Crystal	Case	Functional	Remark	Change in electrostatic potential discontinuity (vacuum above the slab minus vacuum below it) [V]
monolayer WS2 on a polar monolayer of CuGaP2Se6	2×2 on 1×1 cells, the polar layer strained to fit, as the polar layer's dipole switches from away from WS2 to toward it	HSE06-D3(BJ) on r²SCAN+rVV10 geometries	not checked against measurements	0.683
bilayer heterojunction with a HfS2 top layer and a polar CuInP2S6 bottom layer	√3×√3 on 1×1 cells, rotated by 30°, the polar layer strained to fit, as the polar layer's dipole switches from away from HfS2 to toward it	HSE06-D3(BJ) on r²SCAN+rVV10 geometries	not checked against measurements	1.131